Formula; Symmetry; Functional; PDOS(E_F) of calcium 3d orbitals per eV per atom of Ca; PDOS(E_F) of platinum 5d orbitals per eV per atom of Pt; PDOS(E_F) of zinc 3d orbitals per eV per atom of Zn
Zn11PtCa; C2/m; DFT (r2SCAN); 0.70; 0.22; 0.007